First-principles data

| Formula | Space group | System | Theory | Remark | Result |
|---|---|---|---|---|---|
| a-InGaZnO (In:Ga:Zn = 2:1:3) | - | In atom (bonded to 5 O; 2.60 Å from the defect) at two interstitial H from a split H2 (charge 0; as one H on metal and a hydroxyl; the metals nearest to either H are Zn at 1.7 Å, Zn at 1.8 Å, Zn at 2.2 Å, In at 2.6 Å and In at 2.8 Å) | r²SCAN | not checked against measurements; a learned potential made the glass; with the core hole its sign may differ | In 1s binding energy shift in the initial-state approximation, relative to the In mean in the pristine film 0.20 eV; initial-state ΔBE(In 1s) vs. the same atom without the defect 0.33 eV |
| pristine RuAl(110) | - | ordered monolayer of the carboxylic acid C7H6O2 (R-COOH → RCOO* + ½ H2, R = phenyl) | rev-vdW-DF2 | this kind of calculation missed its lab check; r2SCAN+rVV10's magnetism here may be an artefact; at one density or more, a carboxylate has bent over, and binds through its carbon too; at one density or more, a ring has leant over, and binds through its carbons | more stable of the coverages 3.19 and 3.99 by energy per molecule 3.19 molecules/nm² |
| beta-Si3N4 (0001) (clean surface) | - | Si atom (bonded to 4 F, and to N of the surface) of intact adsorbed SiF4, at a coverage of 0.67/nm² | PBEsol ΔSCF on r²SCAN+rVV10 geometries | not checked against measurements; the surface is metastable, as it has a lower form; partly dissociated, with a bond stretched by over 18%; at best metastable, as a reacted form is lower | Si 2p3/2 CLS relative to Si coordinated to 4 F in an isolated SiF4 molecule -1.11 eV |
| m-hafnium oxide | - | iridium on the hafnium site (Ir_Hf), charge -2, spin 1/2, about C1 symmetry, nucleus: O with 3 Hf at 2.04 to 2.13 Å, 3.03 Å from the atom with the most spin | PBEsol on HSE06 geometries | this charge is never the stable one; the sign means little, as η is near 1 | ¹⁷O quadrupole coupling constant 0.67 MHz |
| pristine (0001) facet of α-phase Al2O3 | - | Cl atom (bonded to Nb; Cl-Nb 2.37 Å) of intact adsorbed NbCl5, at a coverage of 0.73/nm² | r²SCAN on r²SCAN+rVV10 geometries | at best metastable, as a reacted form is lower; less sure, as electrons probably drifted into a level that the hole pulls down | final-state partial charge on Cl from Bader analysis, including the charge of the core hole 0.06 e; core-hole-induced increase in the adsorbate's Bader electron count (overestimates CT) 0.25 |
| clean Ta(110) | - | reaction NH2* → NH* + H* (ligand's decomposition on a metal; following NH3 → NH2* + H), slab model with a 1.23 nm² lateral cell | rev-vdW-DF2//r²SCAN+rVV10 | not checked against measurements | reaction energy -1.56 eV; ΔEr (product at best site found) -1.69 eV |
| trinickel silicide | Pm-3m | vacancy–nitrogen complex (V_Ni–N_i) | r²SCAN | - | Ω_rel (supercell size: 216 sites) 5.8 Å³; nearest defect atom–Ni distance 1.77 Å; separation between the N defect and the vacancy center 1.61 Å; Q_Bader(N), defect atom -1.02 e |
| clean TiN(100) surface | - | C atom (in C9H17N2Zr; bonded to 3 H and N; one of 4 alike) of the adsorbed product of the step ZrCp(NMe2)3 → Zr(C5H5)(NMe2)2* + NMe2*, at a coverage of 0.86/nm² | r²SCAN+rVV10 | the program warned about the relaxation's electronic state; the product may have lower forms | shortest C–H bond 1.08 Å; d_max(C–H) 1.10 Å; C-N bond distance 1.46 Å; height along the surface normal, measured from the adsorbate-free slab's topmost heavy atom 2.9 Å |
| β-gallium oxide | - | zirconium–calcium complex (Zr_Ga–Ca_Ga), charge +1, spin 1/2, on the Ga site with 6 O at a mean 2.00 Å and the Ga site with 6 O at a mean 2.00 Å, about C1 symmetry, nucleus: Zr with 6 O at 1.96 to 2.18 Å, part of the defect, 5.15 Å from the atom with the most spin | HSE | the isotropic part is numerically unsure by about 3 MHz; the isotropic part lacks core polarization | A(⁹¹Zr) principal value (smallest in magnitude) -0.06 MHz; intermediate-magnitude principal value of the ⁹¹Zr hyperfine tensor 0.07 MHz; ⁹¹Zr hyperfine interaction tensor eigenvalue of greatest magnitude 0.07 MHz |
| HCHO* → HCO* + H* on Mo(110) precovered with 2.7 CH2CHCH2/nm² | - | slab area 1.12 × 10⁻¹⁴ cm² per cell | RPBE//rev-vdW-DF2 | not checked against measurements | ΔE_rxn (species adsorbed separately) -0.59 eV |
| Mo-doped MgZnO2 (Pmc2₁), 6.25% Mo_Mg, 1.3×10²¹ cm⁻³ | - | ordered alloy, periodic array of neutral dopants, at the undoped r2SCAN lattice, site symmetry 1, no spin-orbit coupling | LAK on r²SCAN geometries | not checked against measurements; another form is close in energy, and other methods may prefer it | centroid of the second-lowest majority-spin Mo d band in the conduction band, measured from the valence band maximum 4.50 eV; onset of the second-lowest majority-spin Mo d-derived conduction-band level above the VBM 4.14 eV; upper edge of the second-lowest majority-spin molybdenum d level in the conduction band above the valence-band maximum 5.14 eV; fractional occupancy of the second-lowest Mo d-derived level in the conduction band, majority spin 0.0 %; percentage of the second-lowest majority-spin Mo d level in the conduction band residing on the Mo atom 60 % |
| 4H-silicon carbide | - | hydrogen–vacancy complex (H_i–V_Si), Si(h) site, total magnetization 2 μ_B (q = -1) and 1 μ_B (q = -2), metastable structure at q = -2 | DD-r²SCAN | the spin is unsure; such values missed their lab check | emission bandwidth at 0 K for electron capture by a center of charge -1 0.43 eV; full width at half maximum of the emission band at 0 K for hole capture at charge -2 0.38 eV |
| V_O+NH defect near the interface of a HfO2 layer on Si(001) | - | in amorphous HfO2, 0.3 Å from interface 1, where the upper (001) face of Si meets HfO2 | HSE | one site in one model; the passivant doesn't stay bonded at the defect; its depth differs with its charge | total spin magnetic moment (q = +2) 0.00 μ_B |
| MoP | P-6m2 | dissolved Ge, rich limits set by the pure elements or spontaneous vacancies, ignoring other compounds | PBEsol on r²SCAN geometries | the same calculation in r2SCAN missed its lab check | equilibrium activation energy Q for diffusion via P vacancies in the Mo-rich limit, measured from its lowest-energy site 3.57 eV; P-rich equilibrium activation enthalpy of diffusion via V_P, with its most stable site as the zero of energy 5.09 eV |
| O-doped AlN (P63mc, 2.78% of N sites substituted, 1.3×10²¹ cm⁻³) | - | periodically repeated neutral dopants, lattice constants fixed at the undoped r2SCAN values, no SOC | TASK on r²SCAN geometries | not checked against measurements | host-core-aligned shift of the valence band maximum (VBM) with doping -0.062 eV; unfolded weight at the valence band edge Ev 97 %; O character of the VBM 0.4 %; dopant-induced CB edge shift (host-core reference) -0.324 eV; Bloch spectral weight of the CB edge 89 %; O character of the CBM 5.8 % |
| vapor-phase protonolysis of Zr(N(CH3)2)4 with CH3OH, yielding Zr(N(CH3)2)3(CH3O) + HN(CH3)2 | - | - | ωB97M-V//ωB97X-D3(BJ) | - | Eckart κ(T) for the highest transition state at T = 100 °C 1; Eckart κ(T) for the highest transition state at T = 200 °C 1; Eckart κ(T) for the highest transition state at T = 300 °C 1; Eckart κ(T) for the highest transition state at T = 400 °C 1 |
| single argon atom on a suspended single-layer 1H-WSe2 membrane with one selenium atom missing from its upper side | - | - | transition-state theory on r²SCAN+rVV10 | not checked against measurements; bonds of the sheet break open; new bonds form within the sheet; rough, by a factor of ten or more; no tunnelling | log10 of the through-sheet barrier-crossing rate (s⁻¹ per pore, from the gas phase at 1 bar, 25 °C) -145.8; log10 of the pre-exponential factor in s⁻¹ for permeation per pore from the gas at 1 bar and 25 °C 5.5; log10 of the through-sheet barrier-crossing rate (s⁻¹ per pore, from the gas phase at 1 bar, 400 °C) -61.3; log10 of the pre-exponential factor in s⁻¹ for permeation per pore from the gas at 1 bar and 400 °C 5.7 |
| reaction Rh(C2H4)2(Cp)* → Rh(C2H4)2* + (Cp)* on Rh(100) | - | - | r²SCAN+rVV10//rev-vdW-DF2 | this method puts whole depositions too far uphill; an adsorbate's ring lies on the surface, and has nearly left its metal | ΔE_rxn (species adsorbed separately) -1.26 eV |
| arsenic triselenide | C2/m | rhenium on the arsenic site (Re_As), at the 4i position with 6 Se nearest neighbours at 2.68 Å on average | r²SCAN+rVV10 with HSE06 band edges | a charge may not be stable; a further charge may be stable; this method missed its lab check | max. stable charge state q 2 e |
| reaction Ru(hfac)2(CO)2* → Ru(CF3C(O)CC(CF3)O)(hfac)(CO)2* + H* on Ru(0001) precovered with 3.8 NH per nm² | - | 1.59 nm² cell, hfac: hexafluoroacetylacetonate | harmonic transition-state theory on r²SCAN+rVV10//rev-vdW-DF2 | the same calculation in rev-vdW-DF2 missed its lab check on clean surfaces' barriers; may be too fast, as any rise to the separated fragments isn't counted | log10 of the forward rate coefficient in s⁻¹ at 200 °C 5.7; log10 of the forward rate coefficient in s⁻¹ at 300 °C 6.9; log10 of the forward rate coefficient in s⁻¹ at 400 °C 7.8 |
| (2×1)-reconstructed silicon (100) surface with one bromine atom bonded to each dimer atom | - | one impact of a neutral 25 eV Ne atom, polar angle 0°, aim 0.1 Å from highest Si, trajectory clearing Br at 2.1 Å above the top by 0.77 Å and Si at the top by 0.10 Å, T_slab = 0 K, depth origin at the host's highest atom, positive downward | r²SCAN molecular dynamics | one trajectory, not a mean | projectile dNN (t = 0.8 fs) 3.37 Å; projectile dNN (t = 5 fs) 2.74 Å; projectile dNN (t = 9.3 fs) 2.13 Å; projectile dNN (t = 13.8 fs) 1.58 Å; projectile dNN (t = 17.3 fs) 1.40 Å; projectile dNN (t = 21.1 fs) 1.59 Å |
| OH-terminated α-cristobalite SiO2(101) bearing 4.9 single Si–OH groups per square nanometer | - | C atom (in C2H7NSSb; bonded to 3 H and N; one of 2 alike) of the adsorbed product of the step O-Sb(NMe2)2* + H2S → O-Sb(NMe2)(SH)* + HNMe2 (earlier: Sb(NMe2)3 binds at O-H and loses NMe2 as HNMe2), at a coverage of 0.61/nm² | r²SCAN on r²SCAN+rVV10 geometries | the product may have lower forms | C Bader charge (ground state) 0.35 e |
| Ti-N cleavage by aqueous OH⁻ etchant on surface-oxidized Ti nitride (surface cluster model TiF3-NH2) | - | 3 extra explicit H2O, [etchant] = 1 M, hydrolysis pathway | ωB97M-V/SMD//B3LYP-D4 | this method missed its lab check; includes the metal's uptake of water; the metal may hold too few waters | G(reactant complex) − G(separated reactants) at 25 °C -153.2 kJ/mol; Gibbs energy of activation Δ‡G from separated reactants (titanium–nitrogen bond cleavage, T = 25 °C) -124.0 kJ/mol; Gibbs free energy change from the separated reactants to the product complex at 25 °C -142.7 kJ/mol |
| rhombohedral LaAlO3 | R-3c | N on O's site, net spin 1 μB at charge 0 and 0 μB at charge -1 | HISS | such values missed their lab check | emission bandwidth at 0 K for electron capture by a center of charge 0 0.53 eV; full width at half maximum of the emission band at 0 K for hole capture at charge -1 0.51 eV |
| amorphous InGaO_x (In/Ga = 1/5) | - | In atom (bonded to 6 O at 2.08 to 2.26 Å), melt-quench model no. 3, without defects | r²SCAN | such values missed their lab check, which had only other elements; a learned potential made the glass; the sign means little, as η is near 1 | QCC C_Q for In-115 138 MHz; electric field gradient asymmetry parameter 0.90 |
| germanium | - | substitutional iron atom (Fe_Ge), at the measured lattice, charge -2, spin 2, about D2d symmetry, nucleus: Ge with 4 Ge at 2.43 to 2.45 Å, 6.17 Å from the atom with the most spin, mean of 4 alike | HSE | the isotropic part lacks core polarization | a_iso(⁷³Ge) -1.67 MHz; anisotropic ⁷³Ge hyperfine coupling constant b (A∥ = a + 2b) -0.08 MHz |
| Al7BN8 | Cm | silicon interstitial (Si_i), chemically ordered alloy | DD-RSH-CAM | a lower state may be missing; the guest may have taken a host atom's site; this method missed its lab check | max. stable charge state q 4 e |
| amorphous InZnO_x (In/Zn = 1/2) | - | Zn atom (bonded to 3 O and 1 H; to 4 O without the defect; 1.86 Å from the defect) at an O vacancy holding one H (charge +1; as H on metal; the missing O was bonded to 4 Zn; nearest metals Zn at 1.9 Å, Zn at 1.9 Å, Zn at 2.0 Å, Zn at 2.5 Å and Zn at 3.5 Å) | HSE06 on r²SCAN geometries | such values missed their lab check; a learned potential made the glass | ⁶⁷Zn quadrupole coupling C_Q (eQV_zz/h) -21.5 MHz |
| elementary step Si3H8(ads) + I(ads) → SiH3SiH2SiH2(ads) + HI(ads) on tetragonal MoSi2(110) (Mo/Si termination) | - | - | harmonic transition-state theory on r²SCAN+rVV10//rev-vdW-DF2 | the same calculation in rev-vdW-DF2 missed its lab check on barriers; an adsorbate has partly split | log10 k_fwd (s⁻¹ per site, unit coverages) at 200 °C 0.5; log10 k_fwd (s⁻¹ per site, unit coverages) at 300 °C 2.7; log10 k_fwd (s⁻¹ per site, unit coverages) at 400 °C 4.3 |
| a-InGaZnO4 (cooling rate 3 K/ps) | - | O atom (bonded to 1 In, 1 Ga and 1 Zn; 2.61 Å from the defect) at interstitial H (charge -1; as a hydroxyl; nearest metals Ga at 2.3 Å, Zn at 2.4 Å, Zn at 2.5 Å, Zn at 2.6 Å and In at 2.6 Å) | HSE06 on r²SCAN geometries | such values missed their lab check; a learned potential made the glass; it may ionize in a larger cell; metals trap two of the electrons, and in HSE06 such forms are almost never as stable as charge +1 | nuclear quadrupole coupling constant C_Q of ¹⁷O 4.30 MHz |
| titanium aluminum carbide (Ti2AlC) | P63/mmc | yttrium on the titanium site (Y_Ti) | optB86b-vdW on r²SCAN geometries | not checked against measurements | heat of solution of yttrium (references: bulk Y and bulk Ti) 1.75 eV |
| luzonite-type Ga0.75Al0.25As | - | cadmium on the gallium site (Cd_Ga), chemically ordered alloy | r²SCAN with HSE06 band edges | this method missed its lab check | max. stable charge state q 0.00 e; lowest value of q among the stable charge states -1 e |